Computed values

HfZr$_{2}$TiS$_{4}$O$_{4}$ (C2) was studied in SCAN, where its calculated energy gap equals 0.87 eV.
Within r2SCAN meta-GGA, Se substituting for N (site 1 of 4) in Hf3N2O3 (Cm) (1 in 8) (remark: doubtful: two programs disagree under PBEsol) is found to have a substitution energy of 3.83 eV.
Within TM, Cs$_{2}$CuMnI$_{2}$Cl$_{4}$ (Fmmm) is found to have a net magnetic moment μ of 0.40 μB/atom.
MgPt$_{2}$Ga (P6$_{3}$/mmc) was studied in DFT (PBEsol), where its softest optical mode frequency at q = 0 (negative if unstable) equals 54.06 1/cm.